Computed values

perovskite-type CaHfO₃, monodomain P21/c phase under (111) epitaxial strain of 0%, referred to pseudocubic axes a ≤ b ≤ c, fixed-strain response at 0 K by r²SCAN+rVV10 with PBEsol's Born charges and ε∞ (remark: not checked against measurements) => mean zero-frequency dielectric permittivity ε(0) 28.7, out-of-plane static dielectric constant 28.6, static κ along the a axis 36.2, ε_b(0) 25.0, static k value in the c direction 25.0
HfO₂ (T phase, P42/nmc symmetry), epitaxial constraint: polar phase (111), biaxial strain +1%, orientation chosen by lowest energy for this phase by GGA-PBEsol (remark: the same calculation in r2SCAN+rVV10 missed its lab check; functionals disagree widely) => ⟨ε^S⟩, static relative permittivity 120.6, clamped out-of-plane static dielectric constant, with the fourfold axis tilted about 55° from the normal 55.5, lowest principal static dielectric constant at constant strain 17.6, intermediate principal component of the static permittivity tensor (clamped) 80.0, maximum principal static dielectric constant, strain-clamped 264.3